Simulation summary

crystal  symmetry  system  functional  result
Cu₂S₂Se₂SiZn  Pc  temperature: 600, bands: hse06, carriers: electrons, doping: 19  derived from AMSET without the carriers' screening of phonons (r2SCAN's bands fitted to HSE06's, with spin-orbit coupling), and from the phonons' Boltzmann equation (r2SCAN)  maximum n-type thermoelectric figure of merit at 600 K (κL scaled from 300 K) 0.178
CuTe₃TlZr  Cmcm  -  HSE  ΔEf -0.7 eV per atom
Ca5In2As6  Pbam  -  Boltzmann equation in r2SCAN+rVV10  coherence fraction κC/(κP + κC) at 300 K from r2SCAN BTE calculations 10.34 %; anisotropy factor κ_lat(max)/κ_lat(min) at T = 300 K from the BTE with the r2SCAN meta-GGA 1.87; lattice thermal conductivity along the least conductive direction at 300 K (BTE, r2SCAN) 1.66 W/(m·K); mean fractional phonon linewidth at T = 300 K from r²SCAN Boltzmann transport calculations 1.70 %; r²SCAN+rVV10 κl,avg at T = 300 K 2.17 W/(m·K)
GaPSZn  R3m  -  r²SCAN  theoretical density 4.12 g/cm3; ΔE vs. competing phases 25 meV per atom; E_coh 3.39 eV per atom